Simulation summary

the gas-phase reaction GeH3(NiPr2) → GeH2 + HNiPr2
functional: PBE0-D3(BJ)
remark: not checked against measurements
ΔH‡_298K for a single step: 200.7 kJ mol⁻¹
one-step activation entropy at 298 K and 1 bar: -4 J/(mol K)